First-principles data

| Compound | Space group | Case | Functional | Electron affinity [eV] |
|---|---|---|---|---|
| MgZn₂N₂ | P-3m1 | (11-20) slab, d_slab = 9.9 Å | LDA | 4.2 |
| InAlAsSb | R3m | (11-20) surface, 8.6 Å film | LDA | 4.1 |